DFT results

DFT-LDA gives Al2Ba2Se5 (P-3m1, #164) an enthalpy of formation of -1.26 eV/atom.
DFT (PBEsol) gives In2C3N6 (C2/m) (-1.5% uniaxial strain along [100]) a minimum optical phonon frequency ω_min at the Γ point (imaginary modes negative) of 88.65 cm^-1.
DFT (PBEsol) predicts that V2Ni (Fmmm) (+2% biaxial strain in the (010) plane, other dimensions held) has a DOS within ~0.2 eV of EF of 1.051 states/eV per atom, an average electron speed at the Fermi level of 3.242 10⁵ m/s, an elastic strain energy of 13.97 meV per atom and an average in-plane stress (tensile positive) of 8.796 GPa.
HSE06 hybrid DFT predicts that W3Ru (Pm-3m) has a DOS within ~0.2 eV of EF of 0.833 states/eV per atom and an average electron speed at the Fermi level of 6.306 10⁵ m/s.
DFT (PBEsol) predicts that ScLiCs2Cl6 (P-3m1, #164) (in the Cs2LiAlCl6 lattice) has a low-frequency dielectric constant of 7.9.
MACE-MPA-0 (machine-learned potential) gives IrTi3Zr2 (R-3m, #166) a bulk elastic modulus of 133 GPa.
DFT (PBEsol) predicts that La2CaGeO (P4/mmm, #123) has an enthalpy of formation of -1.49 eV/atom.
r2SCAN meta-GGA predicts that In2NAs (P3m1) (-1.5% biaxial strain in the (10-10) plane) has a cell volume per atom of 21.2 Å³ per atom.
vdW-DF2 predicts that Ti4N3 (Cmmm, #65) has a DOS within ~0.2 eV of EF of 0.606 states/eV per atom.
DFT (PBEsol) predicts that Mg2PtZn (P4/mmm) has a cell volume per atom of 16.0 Å³ per atom.
optB88-vdW gives Rh2Ir3La (P6/mmm, #191) a DOS within ~0.2 eV of EF of 1.265 states/eV per atom.
HSE06 hybrid DFT gives Hg4BeSSe4 (R3m, #160) a cell volume per atom of 26.2 Å³ per atom.
MACE-MPA-0+D3(BJ) (machine-learned potential) gives CaC2N2SeS (P-1) a bulk elastic modulus of 22 GPa.
SG4 gives VTi2Si2Ge (Cmmm, #65) an enthalpy of formation of -0.56 eV/atom.
PET-OMat-S (machine-learned potential) gives BiMgKBr6 (P312, #149) an elastic tensor component C44 of 4.47 GPa, a VRH Poisson's ratio of 0.313, a vL (polycrystal) of 2.264 km/s, a transverse wave speed cT in a polycrystalline solid of 1.181 km/s and a θD from the mean sound velocity of 117.9 K.
r2SCAN meta-GGA gives ordered SrTe0.25Se0.75 (Pmmm, #47) (remark: doubtful) a me* of 0.39 mₑ.
DFT (PBEsol) predicts that ordered MoS1.75Te0.25 (R3m, #160) has an elastic tensor component C33 of 146.1 GPa, an elastic tensor component C44 of 28.85 GPa, a VRH Poisson's ratio of 0.317, a vL (polycrystal) of 4.484 km/s, a transverse wave speed cT in a polycrystalline solid of 2.319 km/s and a θD from the mean sound velocity of 292.3 K.
r2SCAN meta-GGA gives In7N3Sb4 (R3, #146) (at a pressure of 4 GPa) a (V − V0)/V0 of -5.088 %.
r2SCAN meta-GGA predicts that Ti2Pt2SnSi (R3m) has a calculated bandgap energy of 0.96 eV.
TASK gives SnGeSi4 (P3m1, #156) (at a pressure of 1 GPa) a calculated bandgap energy of 0.61 eV.
r2SCAN meta-GGA predicts that Nb3B4 (Immm) has a minimum optical phonon frequency ω_min at the Γ point (imaginary modes negative) of 197.1 cm^-1.
AM05 predicts that Pd5Mg (Cmmm, #65) (+2.4% (001) biaxial strain) has a DOS within ~0.2 eV of EF of 1.039 states/eV per atom, an elastic strain energy of 7.086 meV per atom and an average in-plane stress (tensile positive) of 2.595 GPa.
DFT-LDA gives NiSiP (F-43m, #216) (in the NiAlP lattice) a calculated bandgap energy of 0.00 eV.
DFT (PBEsol) gives ZnSiSb2 (I-42d) a directionally averaged hole effective mass (harmonic mean) of 0.088 mₑ, an arithmetic mean of the Voigt and Reuss shear moduli of 32.12 GPa, an E_Hill of 81.07 GPa, an elastic tensor component C11 of 86.64 GPa and an elastic tensor component C12 of 41.39 GPa.
r2SCAN meta-GGA predicts that ZrZn2O4 (C2/m, #12) has an enthalpy of formation of -2.50 eV/atom.
DFT-LDA gives LuCN2F (Cmcm, #63) a me* of 0.50 mₑ.
DFT-LDA gives Ga4NAs2Sb (I-4, #82) a bulk elastic modulus of 84 GPa.
DFT (PBEsol) gives BaSrZn2SiAl (P3m1, #156) a ρ(300 K) of 58.7 μΩ cm.
SevenNet-l3i5+D3(BJ) (machine-learned potential) predicts that VSrF6 (R-3m, #166) (-1% (11-20) biaxial strain) has a minimum optical phonon frequency ω_min at the Γ point (imaginary modes negative) of -36.31 cm^-1.
DFT (PBEsol) predicts that MgSe (Cmc2_1, #36) has an average high-frequency dielectric constant of 4.754 and a static refractive index n(0) averaged over directions of 2.180. In experiments on MgSe (phase not stated), the refractive index is 2.44 (at 589 nm). In experiments on MgSe (rock-salt, Fm-3m), the electronic permittivity is 5.95.
DFT-LDA predicts that AgNCO (P2_1/m, #11) (+2% biaxial strain in (001), no Poisson relaxation) has an elastic strain energy of 1.609 meV per atom and an average in-plane stress (tensile positive) of 0.900 GPa.
DFT (PBEsol) gives Pd7Ti (Fm-3m, #225) a VRH Poisson's ratio of 0.340, a vL (polycrystal) of 5.169 km/s, a transverse wave speed cT in a polycrystalline solid of 2.546 km/s and a θD from the mean sound velocity of 348.7 K.